We ran WC on monoclinic ZrGeSiO6 (P2) and found that its conduction-band effective mass is 0.99 m_e.
When tetragonal ZrTi3Nb2N6 (P4/mmm) (+4.5% uniaxial strain parallel to [100]) is calculated with GGA-PBEsol, the volume is 10.4 A^3/atom.
When wurtzite GaN (P63mc) is calculated with PET-MAD-S 1.6 (machine-learned potential), the lowest ω_opt(Γ) (< 0 if imaginary) is 142.1 cm^-1.
We ran MACE-MPA-0 (machine-learned potential) on orthorhombic RuB2 and found that its lowest ω_opt(Γ) (< 0 if imaginary) is 148.4 cm^-1.